Calculated properties

| crystal | case | theory | remark | result |
|---|---|---|---|---|
| amorphous Si$_{36}$N$_{22}$C$_{28}$H$_{54}$ (SiCN:H, [H] = 39 at.%) | reaction Si-CH3 + H2 → Si-H + CH4 of one molecule with one Si-CH3 bond, at one typical 1.88 Å bond of the attacked SiC4 unit, leaving-group C attached to 3 H and 1 Si, its other bonds at 107°, 113° and 115° to this one | PBE0-D3(BJ) on r²SCAN+rVV10 geometries | the glass is a bond-switching model | calculated gap of the cell at Γ (before the molecule comes) 5.41 eV; calculated gap of the cell at Γ (with the molecule beside it, before it reacts) 5.41 eV; calculated gap of the cell at Γ (at the transition state) 5.43 eV; calculated gap of the cell at Γ (in the product) 5.38 eV |
| interstitial Mo atom inside a free-standing 2H-MoS$_{2}$ monolayer at +4% biaxial strain | - | rev-vdW-DF2 | such values missed their lab check | transition level above valence band (+1/0) -0.06 eV; transition level below conduction band (+1/0) 0.97 eV; transition level relative to the vacuum level (+1/0) -6.00 eV |
| reactant complex of the gas-phase oxidative addition Rh(MeCp) + H2O → RhH(MeCp)(OH) | S = 1 | PW6B95-D3(BJ)//ωB97X-D3(BJ) | not checked against measurements | enthalpy at 298 K relative to the separated reactants -51.3 kJ/mol |
| disilazane adsorbed on bare Cu(111) | adsorbed as the whole molecule, 1.14 per square nanometre | r²SCAN+rVV10 | - | shortest bond from adsorbate Si to surface Cu 2.36 Å; shortest bond from adsorbate N to surface Cu 2.27 Å; shortest bond from adsorbate H to surface Cu 1.63 Å; largest change in Si-H bond length on adsorption 0.172 Å; largest change in Si-N bond length on adsorption 0.042 Å |
| gas-phase dissociative electron attachment e⁻ + MgCp(NHMe) → Mg(NHMe) + Cp⁻ | - | PBE0-D3(BJ)//ωB97X-D3(BJ) | not checked against measurements | thermochemical threshold energy at 0 K 1.70 eV |
| surface reaction Al(C$_{2}$H$_{5}$)$_{3}$(a) → Al(C$_{2}$H$_{5}$)$_{2}$(a) + C$_{2}$H$_{5}$(a) on Al-terminated θ-CuAl$_{2}$(001) in the presence of preadsorbed Cl (8.2 atoms nm⁻²) | lateral cell area: 1.46 nm² | harmonic transition-state theory on r²SCAN+rVV10//rev-vdW-DF2 | the same calculation in rev-vdW-DF2 missed its lab check on clean surfaces' barriers; the surface itself rearranges; may be too fast, as any rise to the separated fragments isn't counted | log10 of the forward rate constant in s⁻¹ (200 °C) 3.6; log10 of the forward rate constant in s⁻¹ (300 °C) 5.0; log10 of the forward rate constant in s⁻¹ (400 °C) 5.9 |
| an O vacancy near the interface of amorphous HfO2 on amorphous SiO2 | 5.5 Å into the amorphous HfO2 from interface 1, total charge 0, reaction: the O vacancy + H2 → 2 H on its cations | RPBE | one path at one site in one model; not checked against measurements | energy of the initial state relative to the neutral site alone and H2 in the gas 0.77 eV; energy of the transition state relative to the neutral site alone and H2 in the gas 0.82 eV; energy of the final state relative to the neutral site alone and H2 in the gas -1.27 eV |
| amorphous In-Ga-Zn oxide (In:Ga:Zn = 1:3:2) | O atom (bonded to 2 Ga and 1 Zn; 2.47 Å from the defect) at an O vacancy holding one H (charge -1; as H on metal; the missing O was bonded to 2 In and 1 Ga; nearest metals Ga at 1.8 Å, In at 1.8 Å, In at 2.0 Å, Ga at 3.2 Å and Ga at 3.2 Å) | LAK on r²SCAN geometries | such values missed their lab check; a learned potential made the glass; it may ionize in a larger cell; metals trap two of the electrons, and in HSE06 such forms are almost never as stable as charge +1 | quadrupole coupling C_Q of ¹⁷O 5.19 MHz |